Calculated properties

Crystal	Space group	Method	Remark	Formation energy [eV/atom]
B2CTe	R3m	LDA	doubtful: it includes the strain energy of another functional's geometry	0.77